Computed values

DFT (PBE) gives GaAl2As3 (space group Imm2) a volume of 24 Å³/atom.

LAK gives the (11-20) surface of ordered GaP0.2As0.4Sb0.4 (space group R3m) (6.2 Å thick film) an electron affinity of 4.6 eV.

BLYP gives Ag8O3F (space group P-3m1) a volume of 16 Å³/atom.

DFT (PBEsol) gives the (110) surface of CrTiHfN3 (space group I4mm) (4.3 Å thick film) a work function of 2.7 eV.

DFT (LDA) gives a V(W)^× center (site 3 of 3) in ordered W0.75Mo0.25S2 (space group Pmm2) (24-site supercell) (remark: doubtful: the moment doesn't fit the electron count, so bands are partly filled on this k-mesh) a net spin moment of the cell of 0.845 μB and a largest spin moment on one atom of 0.168 μB.

PBE+D3(BJ) gives ordered GaTe0.5Se0.5 (space group P63mc) a hole mass (harmonic mean over directions) of 0.160 m_e.

DFT (r2SCAN) predicts that ordered KTa0.5Nb0.5O3 (space group Fm-3m) has a calculated band gap of 2.3 eV. Measurements on KTa0.5Nb0.5O3 (alloy) find a band gap of 3.6 eV.

PBE+D3(BJ) predicts that Cl substituting for Te (site 1 of 3) in Pt4Se5Te3 (space group P3m1) (1 in 9) has a substitution energy of 0.4 eV.